DFT results

Within TASK on r2SCAN geometries, InAlP2 (P-4m2) with Si on 12.5% of the Al sites (1.4×10²¹ cm⁻³) (ordered alloy, periodic array of neutral dopants, at the undoped r2SCAN lattice, no spin-orbit coupling) (remark: the same calculation in HSE06 missed its lab check) is found to have a m*e,opt of the undoped host in the RBA at matched carrier density of 0.455 m₀ and an unscreened Drude plasma frequency of the pure host with equivalent rigid-band electron doping of 2.03 eV.
Within HSE06 on r2SCAN geometries, GaP (F-43m) with Si on 3.12% of the Ga sites (7.7×10²⁰ cm⁻³) (periodic array of neutral dopants, at the undoped r2SCAN lattice, no spin-orbit coupling) (remark: this method missed its lab check) is found to have a m*e,opt of the undoped host in the RBA at matched carrier density of 0.420 m₀ and an unscreened Drude plasma frequency of the pure host with equivalent rigid-band electron doping of 1.59 eV.
Within TASK on r2SCAN+rVV10 geometries, 2H-MoS₂ (P63/mmc) substitutionally doped with antimony to 7.7×10²⁰ cm⁻³ (2.08% of the sulfur sites) (bulk layered compound, periodic impurities in the neutral charge state, lattice vectors from r2SCAN+rVV10 before doping, SOC off) (remark: the same calculation in HSE06 missed its lab check) is found to have a m*h,opt of the undoped host at matched carrier density with jellium compensation of 0.824 m₀ and an unscreened intraband plasma energy ħω_p of the undoped host cell charged with an equal number of holes in jellium of 1.13 eV.
BP (F-43m) with Ge on 1.56% of the P sites (6.7×10²⁰ cm⁻³) (periodic array of neutral dopants, at the undoped r2SCAN lattice, no spin-orbit coupling) was studied in TASK on r2SCAN geometries (remark: the same calculation in HSE06 missed its lab check), where its optical m* (undoped host, RBA, same hole density p) equals 0.354 m₀ and its unscreened plasma frequency ħω_p (rigid-band model of the undoped host, same hole density) equals 1.62 eV.
Within LAK on r2SCAN geometries, Si₃Ge (space group P-4m2) in which As replaces 1.04% of the Si atoms (3.8×10²⁰ cm⁻³) (ordered alloy, periodic neutral dopants, 2Si+2Ge neighbor site, undoped r2SCAN lattice parameters, site sym. mm2, w/o SOC) (remark: the same calculation in HSE06 missed its lab check; another form is close in energy, and other methods may prefer it; the sampled k-points may miss some valleys) is found to have an electron optical effective mass (undoped host, same electron concentration, jellium background) of 0.440 m₀ and an unscreened Drude plasma energy with the dopants replaced by jellium at the same free-electron density of 1.09 eV.
arsenic-doped diamond (Fd-3m, 1.56% of C sites substituted, 2.8×10²¹ cm⁻³) (periodic charge-neutral doping, pristine r2SCAN lattice constants, SOC not included) was studied in TASK on r2SCAN geometries (remark: the same calculation in HSE06 missed its lab check), where its m*e,opt of the undoped host in the RBA at matched carrier density equals 0.403 m₀ and its unscreened Drude plasma frequency of the pure host with equivalent rigid-band electron doping equals 3.08 eV.
AlAs:Se (F-43m, N_Se = 6.8×10²⁰ cm⁻³, 3.12% of As sites) (periodic charge-neutral doping, pristine r2SCAN lattice constants, SOC not included) was studied in DFT-r2SCAN (remark: the same calculation in HSE06 missed its lab check), where its m*e,opt of the undoped host in the RBA at matched carrier density equals 0.409 m₀ and its unscreened Drude plasma frequency of the pure host with equivalent rigid-band electron doping equals 1.52 eV.
2H-MoSe₂ (P63/mmc) substitutionally doped with titanium to 6.7×10²⁰ cm⁻³ (4.17% of the molybdenum sites) (bulk layered compound, periodic impurities in the neutral charge state, lattice vectors from r2SCAN+rVV10 before doping, SOC off) was studied in r2SCAN on r2SCAN+rVV10 geometries (remark: the same calculation in HSE06 missed its lab check; the sampled k-points may miss some valleys), where its m*h,opt of the undoped host at matched carrier density with jellium compensation equals 1.01 m₀ and its unscreened intraband plasma energy ħω_p of the undoped host cell charged with an equal number of holes in jellium equals 1.36 eV.
BAs (F-43m) with 6.25% of the As atoms replaced by S (2.3×10²¹ cm⁻³) (periodic charge-neutral doping, pristine r2SCAN lattice constants, SOC not included) was studied in DFT-r2SCAN (remark: the same calculation in HSE06 missed its lab check), where its m*e,opt of the undoped host in the RBA at matched carrier density equals 0.404 m₀ and its unscreened Drude plasma frequency of the pure host with equivalent rigid-band electron doping equals 2.79 eV.
Within DFT-r2SCAN, yttrium-doped cubic SrTiO₃ (space group Pm-3m), 6.25% Sr-site substitution, 1.0×10²¹ cm⁻³ (periodic charge-neutral doping, pristine r2SCAN lattice constants, SOC not included) (remark: the same calculation in HSE06 missed its lab check; forms that distort the whole host were lower) is found to have a m*e,opt of the undoped host in the RBA at matched carrier density of 0.737 m₀ and an unscreened Drude plasma frequency of the pure host with equivalent rigid-band electron doping of 1.40 eV.
Within DFT-r2SCAN, InAlP₂ (space group P-4m2) in which Cd replaces 6.25% of the Al atoms (6.8×10²⁰ cm⁻³) (ordered alloy, neutral dopants in a periodic supercell, undoped r2SCAN lattice parameters, without SOC) (remark: the same calculation in HSE06 missed its lab check) is found to have an optical m* (undoped host, RBA, same hole density p) of 0.661 m₀ and an unscreened plasma frequency ħω_p (rigid-band model of the undoped host, same hole density) of 1.19 eV.